Crystal	Space group	System	Functional	Result
CuIn3Pd4	No. 123	-	r2SCAN	lattice parameter a 3.221 Å; lattice parameter c 12.66 Å; density ρ 10.54 g/cm3; nearest-neighbor distance averaged over all atoms 2.754 Å; average distance from Cu to its 14 nearest neighbors 2.871 Å
CGe8Si	No. 44	Sb(Si) defect, 1/5 substitution	r2SCAN	lattice parameter a 3.866 Å; unit-cell edge length b 3.864 Å; lattice parameter c 27.39 Å; mean dopant–neighbour distance over the 4 closest atoms 2.605 Å; relative variation of the volume per atom 1.674 %
Br6InScTl2	No. 146	-	r2SCAN	lattice parameter a 8.045 Å; lattice parameter c 19.30 Å
InNbPt6	No. 123	Sc(Nb) defect, 1/4 substitution	r2SCAN	lattice parameter a 3.995 Å; lattice parameter c 7.983 Å; mean dopant–neighbour distance over the 12 closest atoms 2.812 Å; relative variation of the volume per atom -0.045 %
FeMnNi3Pt	No. 99	-	PBEsol	lattice parameter a 2.621 Å; lattice parameter c 10.34 Å; density ρ 11.27 g/cm3; nearest-neighbor distance averaged over all atoms 2.501 Å; shortest interatomic distance d_min 2.463 Å
Au2CdSe4Si	No. 31	-	HSE06	lattice parameter a 8.072 Å; unit-cell edge length b 7.777 Å; lattice parameter c 6.789 Å; density ρ 6.626 g/cm3; nearest-neighbor distance averaged over all atoms 2.377 Å; average distance from Cd to its 6 nearest neighbors 2.840 Å
AlO4W	No. 65	B(O) defect (next to 1 Al and 2 W), 25% B-doped	r2SCAN	lattice parameter a 6.356 Å; unit-cell edge length b 7.374 Å; lattice parameter c 2.821 Å; mean dopant–neighbour distance over the 3 closest atoms 2.276 Å; relative variation of the volume per atom 11.34 %
LiO2	No. 61	-	PBEsol	lattice parameter a 5.115 Å; unit-cell edge length b 5.988 Å; lattice parameter c 7.364 Å; density ρ 2.293 g/cm3; nearest-neighbor distance averaged over all atoms 1.553 Å; shortest interatomic distance d_min 1.337 Å